Calculated properties

DFT-r2SCAN run on BeHo5S4(310) slab (space group I4/m) finished: work function φ = 2.94 eV
r²SCAN+rVV10 run on Ag2LaSb2(001) slab (space group P4/nmm) finished: work function φ = 3.94 eV
DFT-r2SCAN run on W5N6(11-22) slab (space group P6_3/mcm) finished: work function φ = 4.47 eV
r²SCAN+rVV10 run on PdTe5(10-1) slab (space group P2/m) finished: work function φ = 4.75 eV